Relaxed structures from a DFT study of a regular Si-O bond near the interface of orthorhombic Hf0.5Zr0.5O2(100) on amorphous SiO2

They can include metastable forms and reference structures, such as a clean host or a free molecule. Learned potentials proposed many of the starting structures, and made any amorphous part.

A reaction's end (H3Hf25NO174Si37Zr25), relaxed in HSE06:
265
Lattice="11.3069 0 0 0.0483 11.343 0 0 0 25.8547" pbc="T T T"
O 9.707 7.968 0.026
O 11.221 10.231 0.049
O 2.901 5.99 0.144
O 6.754 1.06 0.168
O 4.986 7.629 0.234
O 9.324 1.888 0.298
O 0.373 6.773 0.31
O 7.29 8.837 0.258
O 4.909 4.128 0.411
O 2.466 10.908 0.383
Zr 2.418 1.817 0.965
Zr 9.132 4.119 0.964
Hf 1.116 4.968 0.963
Hf 3.582 9.286 1.062
Zr 11.309 8.575 1.211
Zr 4.655 5.834 1.305
Zr 6.843 10.684 1.277
Hf 10.47 0.586 1.436
Hf 5.919 2.777 1.367
Hf 8.237 7.384 1.408
O 8.799 10.735 1.745
O 4.249 1.61 1.789
O 10.926 3.706 1.848
O 6.598 6.193 1.886
O 1.881 8.444 1.879
O 7.692 3.321 2.441
O 2.022 3.389 2.447
O 5.33 10.078 2.404
O 0.936 1.077 2.455
O 3.195 5.57 2.647
O 8.895 5.6 2.59
O 9.913 7.918 2.565
O 6.484 1.011 2.728
O 4.173 7.893 2.651
O 11.036 10.217 2.684
O 0.708 6.146 2.928
O 5.295 4.041 3.007
O 7.495 8.678 2.961
O 3.027 10.732 3.027
O 9.798 1.618 3.097
Zr 4.606 0.505 3.616
Zr 0.258 2.834 3.618
Zr 2.435 7.318 3.614
Zr 7.065 5.107 3.659
Zr 9.273 9.684 3.722
Hf 7.95 1.808 4.011
Hf 3.43 4.063 4.018
Hf 10.312 6.288 4.02
Hf 5.659 8.582 3.964
Hf 1.267 10.868 3.977
O 3.509 1.979 4.461
O 10.345 4.232 4.519
O 5.848 6.525 4.497
O 1.259 8.781 4.49
O 8.106 11.099 4.518
O 0.517 1.267 5.019
O 9.577 8.081 5.048
O 5.077 10.334 5.029
O 7.299 3.552 5.07
O 2.763 5.804 5.119
O 1.687 3.536 5.23
O 8.476 5.81 5.223
O 3.946 8.069 5.237
O 6.176 1.296 5.294
O 10.725 10.361 5.254
O 9.17 2.016 5.734
O 4.685 4.252 5.717
O 0.2 6.521 5.706
O 6.97 8.813 5.661
O 2.491 11.078 5.7
Zr 2.309 1.781 6.282
Zr 9.111 4.064 6.292
Zr 4.569 6.338 6.275
Zr 0.08 8.619 6.253
Zr 6.863 10.899 6.271
Hf 10.36 0.618 6.6
Hf 8.115 7.42 6.588
Hf 3.663 9.669 6.604
Hf 5.853 2.864 6.659
Hf 1.366 5.117 6.657
O 10.943 3.982 7.148
O 1.94 8.548 7.11
O 4.136 1.748 7.19
O 6.408 6.234 7.166
O 8.686 10.809 7.151
O 0.827 1.115 7.575
O 9.897 7.94 7.611
O 3.143 5.647 7.708
O 5.423 10.227 7.66
O 7.614 3.443 7.752
O 8.77 5.678 7.83
O 4.318 7.939 7.817
O 11.044 10.203 7.804
O 6.546 1.144 7.876
O 1.961 3.384 7.939
O 0.754 6.26 8.327
O 7.532 8.555 8.306
O 3.071 10.79 8.339
O 9.758 1.765 8.355
O 5.235 3.97 8.45
Zr 2.502 7.436 8.839
Zr 4.773 0.62 8.948
Zr 0.137 2.859 8.927
Zr 6.957 5.199 8.905
Zr 9.241 9.72 8.866
Hf 10.215 6.42 9.148
Hf 1.232 10.814 9.132
Hf 7.892 1.926 9.348
Hf 5.703 8.714 9.274
Hf 3.397 3.993 9.362
O 1.192 8.756 9.623
O 10.31 4.37 9.781
O 3.496 1.934 9.937
O 5.834 6.645 9.879
O 8.406 11.299 9.946
O 0.608 1.205 10.072
O 9.65 8.153 10.193
O 2.688 5.839 10.317
O 3.829 8.2 10.348
O 5.089 10.4 10.263
O 10.744 10.36 10.348
O 6.21 1.288 10.409
O 8.385 5.985 10.379
O 7.218 3.725 10.515
O 1.591 3.536 10.652
O 7.099 9.037 10.884
O 9.202 2.24 11.024
O 11.296 6.544 11
O 4.526 4.277 11.094
O 2.291 10.859 11.098
Zr 9.037 4.276 11.442
Zr 4.439 6.464 11.371
Zr 0.164 8.67 11.424
Zr 2.161 1.529 11.482
Hf 9.949 0.424 11.591
Zr 6.725 11.004 11.592
Hf 1.198 5.276 11.83
Hf 8.269 7.581 11.808
O 1.87 8.198 12.22
Hf 3.457 9.447 12.265
Hf 5.876 3.581 12.44
O 10.851 4.02 12.476
O 0.24 1.505 12.551
O 8.402 11.224 12.574
O 5.858 5.727 12.71
O 4.712 7.894 12.764
O 9.857 8.268 12.843
O 8.863 5.849 12.868
O 10.932 10.398 12.904
O 3.362 1.174 13.047
O 5.932 1.646 13.045
O 5.171 10.63 13.023
O 3.067 5.798 13.067
O 7.777 3.774 13.331
H 3.721 5.056 13.325
Si 0.2 2.868 13.377
O 1.787 3.334 13.372
O 7.164 7.974 13.354
Si 4.766 0.73 13.716
O 0.728 5.983 13.687
O 4.316 3.734 13.815
Si 6.014 6.982 13.922
Si 10.27 9.379 13.976
O 2.764 9.777 14.145
Si 8.208 5.135 14.192
Si 2.083 6.155 14.482
Si 2.921 3.512 14.589
O 10.905 2.682 14.811
O 6.986 5.907 14.845
O 0.243 8.851 14.784
O 9.12 9.629 15.086
N 5.039 7.308 15.246
Si 1.802 9.014 15.168
O 2.297 7.472 15.332
H 4.363 8.041 15.276
O 4.791 0.795 15.359
O 2.508 4.871 15.366
O 9.274 4.999 15.4
O 2.771 2.309 15.627
O 0.312 0.389 15.965
H 5.259 6.914 16.143
Si 10.978 1.844 16.181
Si 4.106 1.835 16.413
O 9.588 7.447 16.487
O 9.453 1.623 16.637
O 4.988 3.201 16.58
Si 9.189 9.014 16.604
Si 9.561 5.86 16.75
O 1.744 9.676 16.66
Si 0.505 10.6 17.131
O 0.476 2.745 17.25
O 7.457 3.111 17.336
O 10.937 5.236 17.334
O 10.402 9.805 17.349
O 7.766 9.188 17.405
Si 6 3.624 17.767
O 3.737 1.347 17.915
Si 8.674 2.239 17.901
O 8.536 5.58 17.945
Si 11.109 3.872 18.195
O 6.03 5.202 18.156
O 0.77 0.069 18.498
O 9.717 3.189 18.71
O 8.11 1.012 18.767
Si 7.327 5.832 18.948
Si 7.078 8.93 18.877
O 5.564 2.778 19.068
O 5.467 9.041 19.188
O 7.353 7.398 19.265
Si 4.291 1.841 19.378
O 0.728 4.209 19.45
O 1.304 6.839 19.697
O 0.637 9.355 19.946
O 7.783 9.976 19.881
Si 8.472 0.056 20.011
Si 0.337 10.926 19.965
O 10.085 11.17 20.131
O 4.774 0.54 20.17
O 3.324 2.644 20.416
O 7.478 5.062 20.358
Si 1.201 5.389 20.418
O 3.109 8.664 20.434
Si 1.561 8.201 20.54
Si 4.711 8.771 20.622
O 2.673 5.086 20.968
O 1.018 0.371 21.152
O 5.109 4.343 21.242
O 8.028 0.819 21.333
O 5.245 7.433 21.36
Si 3.601 3.884 21.461
Si 4.723 0.152 21.744
Si 6.63 4.608 21.66
O 0.212 5.509 21.695
O 5.076 9.921 21.707
O 1.006 7.968 22.049
O 7.275 3.239 22.201
O 3.29 0.41 22.38
Si 7.271 1.653 22.446
Si 1.716 0.618 22.573
O 5.78 1.045 22.578
O 6.574 5.759 22.803
Si 0.463 6.644 22.83
Si 5.525 6.996 22.897
O 3.386 3.634 23.05
O 1.406 2.096 23.157
O 4.155 6.645 23.663
O 10.421 6.765 23.699
O 1.261 10.89 23.689
O 8.115 1.429 23.807
O 1.66 6.272 23.826
O 6.219 8.195 23.759
Si 2.508 2.819 24.147
Si 2.883 6.939 24.66
O 3.305 1.709 24.985
O 2.735 8.467 25.158
Si 7.945 1.909 25.309
Si 10.214 6.433 25.287
Si 5.913 8.658 25.259
Si 1.16 11.073 25.274
O 1.874 3.559 25.499
O 10.702 4.793 25.546
O 5.241 10.084 25.639
O 7.454 3.405 25.671
O 0.599 1.194 25.789
O 8.663 5.886 25.834
